- Co$_{7}$Zr (Fm$\bar{3}$m, cubic), in the unit cell of ZrIr$_{7}$: PBEsol bulk modulus B$_{0}$ 54 GPa
- Al$_{2}$PAs (R$\bar{3}$m, rhombohedral): r²SCAN mean atomic volume 22.4 Å3/atom
- GaNaSb (C2/m, monoclinic): r²SCAN formation energy per atom -0.37 eV atom⁻¹
- CsCl-type titanium aluminide: AM05 formation energy per atom -0.28 eV atom⁻¹; vs expt.: TiAl (δ): formation enthalpy -73.9 kJ/mol